At the PBEsol level, Cu₂CdSiSSe₃ in No. 8 (-1.6% [100] uniaxial strain) shows an energy relative to the unstrained cell of 1.272 meV/atom and a uniaxial stress, positive in tension of -1.206 GPa. At the optB88-vdW level, alpha-lead(II) oxide (+3% (110) biaxial strain, out-of-plane dimension fixed) shows an energy relative to the unstrained cell of 8.211 meV/atom and a mean in-plane stress, positive in tension of 2.247 GPa.